{"compound": "CBrN", "space_group": "Imm2, #44", "method": "PET-MAD-S 1.6+D3(BJ) (machine-learned potential)", "lowest ω_opt(Γ) (< 0 if imaginary) [cm-1]": 95.37}
{"compound": "beta-brass (CuZn)", "space_group": "Pm-3m, #221", "system": "(111) plane strained biaxially by +1.5%", "method": "PET-OMAD-S (machine-learned potential)", "lowest ω_opt(Γ) (< 0 if imaginary) [cm-1]": 186.9}
{"compound": "gallium hafnium zirconium nitride (GaHfZr2N4)", "space_group": "P2/m, #10", "method": "r2SCAN meta-GGA", "lowest ω_opt(Γ) (< 0 if imaginary) [cm-1]": 98.10}
{"compound": "UAl2", "space_group": "Fd-3m", "method": "PET-OMat-S (machine-learned potential)", "lowest ω_opt(Γ) (< 0 if imaginary) [cm-1]": 56.44}
{"compound": "PtAgB2F8", "space_group": "P-3m1", "method": "SevenNet-l3i5 (machine-learned potential)", "lowest ω_opt(Γ) (< 0 if imaginary) [cm-1]": -122.3}
{"compound": "Ti2SiCrC4", "space_group": "P3m1, #156", "method": "MACE-MPA-0 (machine-learned potential)", "lowest ω_opt(Γ) (< 0 if imaginary) [cm-1]": 50.40}
{"compound": "XeC2O4F2", "space_group": "C2/m, #12", "method": "rVV10", "lowest ω_opt(Γ) (< 0 if imaginary) [cm-1]": 59.64}
{"compound": "cesium indium bromide (Cs2InBr5)", "space_group": "P4/mmm, #123", "method": "DFT-LDA", "lowest ω_opt(Γ) (< 0 if imaginary) [cm-1]": 33.38}
{"compound": "cadmium zirconium oxide (CdZrO3)", "space_group": "R-3c, #167", "method": "MACE-MPA-0 (machine-learned potential)", "lowest ω_opt(Γ) (< 0 if imaginary) [cm-1]": -88.38}
{"compound": "Ag7Al", "space_group": "Fmmm", "method": "DFT (PBEsol)", "lowest ω_opt(Γ) (< 0 if imaginary) [cm-1]": 60.08}
{"compound": "Mo6Pt7 intermetallic", "space_group": "R-3m, #166", "method": "EAM (force field)", "lowest ω_opt(Γ) (< 0 if imaginary) [cm-1]": 40.11}
{"compound": "tin selenide (Sn5Se6)", "space_group": "C2/m, #12", "method": "MACE-MPA-0 (machine-learned potential)", "lowest ω_opt(Γ) (< 0 if imaginary) [cm-1]": 52.37}